| crystal | symmetry | method | bulk modulus [GPa] |
|---|---|---|---|
| Br1 Ca1 Cs1 I3 Rb1 | Imm2, no. 44 | PET-MAD-S 1.6 (machine-learned potential) | 13 |